Calculated properties

| Compound | Space group | Case | Theory | Remark | Result |
|---|---|---|---|---|---|
| Pmn21-HfO2 (polar orthorhombic) as a freestanding (011) slab 5 cation layers thick | - | indexed on a 3.4 × 5.1 × 3.8 Å cell, with 1 × (F⁻ added on the positive face and O replaced by F on the negative face) per 43 Å² cell | one-shot HSE06 on r2SCAN+rVV10 orbitals and geometries | not checked against measurements; it may have no barrier to the lower form; only metastable; the k-mesh can miss a band edge | ionisation energy (polarization's positive face) 8.59 eV; ionisation energy (polarization's negative face) 8.18 eV; electron affinity (polarization's positive face) 3.49 eV; electron affinity (polarization's negative face) 3.07 eV; theoretical band gap (counting any surface states) 5.1 eV |
| P_Se in free-standing monolayer 1T-ZrSe2 | - | - | HSE06 | depends on the cell's size; not checked against measurements | formation energy when neutral (from black P and solid Se) 2.41 eV |
| (101) face of alpha-cristobalite SiO2 carrying 4.9 hydroxyls per square nanometre as single silanols | - | Al atom (in C2H6Al; bonded to 2 C, and to 2 O of the surface) of the adsorbed product of the step O-SiMe3* + AlMe3 → O-AlMe2* + SiMe4 (earlier: SiMe3(NMe2) binds at O-H and loses NMe2 as HNMe2), coverage 0.61 per nm² | PBEsol ΔSCF on r2SCAN+rVV10 geometries | its lab check passed, but had no case like this; its calibration, in a metal, may not carry over; the product may have lower forms | core-level Al 2p3/2 binding energy (from the vacuum level of the adsorbate-free surface, calibrated to one measured line) 78.95 eV |
| clean α-Al2O3(0001) | - | top Al atom (originally bonded to 3 O) carrying 3 Cl and 2 NH3 (the surface has 3 H on its O atoms), 1.37 nm² cell | r2SCAN+rVV10 | a state may be metastable | Bader charge of the Al atom 2.51 e; total Bader charge of the ligands -2.54 e; outward displacement of the Al atom 2.88 Å; number of the Al atom's remaining bonds to the surface 0.0 |
| amorphous Si3N4 surface with 4.3 NH2 nm⁻² and 4.3 NH nm⁻² | - | GeH4 adsorbed, 1.16 nm² cell, gas at 10 Pa | transition-state theory on HSE06-D3(BJ)//r2SCAN+rVV10 | not checked against measurements; one patch of a glass that a learned potential made; the slab has a lower form | log10 of the equilibrium fractional coverage by the intact molecule, ignoring reactions (250 °C) -6.8 |
| gas-phase reaction ZnCl2(NH2Me) → ZnCl2 + MeNH2 | - | - | ωB97M(2)//PBE0-D3(BJ) | not checked against measurements | bond dissociation enthalpy at 298 K 97.2 kJ/mol |
| amorphous indium gallium zinc oxide with an atomic ratio of In:Ga:Zn = 3:1:2 | - | O atom (bonded to 2 In and 1 Zn; 2.81 Å from the defect) at interstitial H (charge +1; as a hydroxyl; nearest metals In at 2.4 Å, In at 2.6 Å, In at 2.8 Å, In at 2.9 Å and In at 3.4 Å) | r2SCAN | such values missed their lab check; a learned potential made the glass; the sign means little, as η is near 1 | quadrupole coupling C_Q of ¹⁷O 3.13 MHz; field-gradient asymmetry η 0.90 |
| a-InGaZnO4 (6.9 OH/nm²) | - | surface O atom (bonded to Ga and In, and to Ga of the adsorbate; 0.4 Å below the adsorbate-free surface's top heavy atom) beside the adsorbed product of the step O-GaMe2* + H2O → O-GaMe(OH)* + CH4 (earlier: GaMe3 binds at O-H and loses Me as CH4), coverage 0.86 per nm² | r2SCAN+rVV10 | one small patch, and a learned potential made the glass; the surface is metastable, as it has a lower form; the product may have lower forms | bond length O-Ga 1.96 Å; bond length O-In 2.08 Å; bond length O-Ga (to the adsorbate) 1.87 Å |
| Ru(0001)-(2×2) with 0.25 ML of O in hcp sites | - | C atom (in C10H9Ru; bonded to 2 C and Ru, and to 3 Ru of the surface) of the adsorbed product of the step RuCp2 → C10H9Ru* + H* (RuCp2 dissociates at a C-H bond of a ring), coverage 0.99 per nm² | PBEsol ΔSCF on r2SCAN+rVV10 geometries | not checked against measurements; the product may have lower forms | core-level C 1s binding-energy shift (relative to C bonded to H, 2 C and Ru in gaseous RuCp2, after adding the adsorbate-free surface's work function) -0.34 eV |
| BaAlGeF | P4/nmm | r2SCAN structure | HSE06 | it may really have a gap in this method | mean Fermi velocity 4.90 ×10⁵ m/s |
| slab model of the monoclinic ZrO2 (111) surface (P21/c, free-standing, 5 cation layers) | - | with 1 NH3 taken up on each face per 49 Å² cell | r2SCAN+rVV10 | not checked against measurements | mean bond length of NH3 bound to 1 cation (at the surface) 2.34 Å; mean Bader charge of NH3 bound to 1 cation (at the surface) 0.07 e; mean bond length of O bound to 2 cations (at the surface) 2.03 Å; mean Bader charge of O bound to 2 cations (at the surface) -1.29 e; mean bond length of O bound to 3 cations (at the surface) 2.16 Å; mean Bader charge of O bound to 3 cations (at the surface) -1.34 e |
| electron-induced heterolytic cleavage InF2(NH2) → InF(NH2)⁺ + F⁻ in the gas phase | - | - | r2SCAN-D4//ωB97X-D3(BJ) | not checked against measurements | thermochemical threshold energy at 0 K 9.09 eV |
| surface reaction AlH2F_ads → AlH2_ads + F_ads on NiAl(110), Al/Ni termination | - | - | rev-vdW-DF2 | - | Al-F distance in the transition state (breaking bond) 2.58 Å; magnitude of the transition state's imaginary frequency (rigid slab) 76 cm-1; net Bader charge on the adsorbate in the transition state -0.18 e; zero-point correction to the forward barrier -0.04 eV |
| the gas-phase dissociative electron attachment e⁻ + C2H3 → CH2C + H⁻ | - | parent molecule: vinyl radical | r2SCAN-D4//ωB97X-D3(BJ) | not checked against measurements | thermochemical threshold energy at 0 K 2.97 eV |
| gas-phase reaction CH3CHCH2 → CH2CHCH2 + H | - | - | a collision-limit estimate on PBE0-D3(BJ) with Lindemann falloff | not checked against measurements | log10 of an upper bound on the rate constant in s⁻¹ (300 °C, in 100 Pa of N2) -15.4 |
| a-Ga2O3 | - | O atom (bonded to 3 Ga at 1.92 to 2.03 Å), defect-free, quenched sample 2 | r2SCAN | such values missed their lab check; a learned potential made the glass | quadrupole coupling C_Q of ¹⁷O 3.36 MHz; field-gradient asymmetry η 0.45 |